Calculated properties

crystal	symmetry	system	functional	remark	result
Zr3Ti2Ag	P4/mmm	-	r2SCAN+SOC	doubtful: it includes the strain energy of another functional's geometry	heat of formation -0.01 eV atom⁻¹
CaLa2Pd (1 1 0)	Pnma	t_film = 9.0 Å	r2SCAN+rVV10+SOC	-	computed band gap 0.00 eV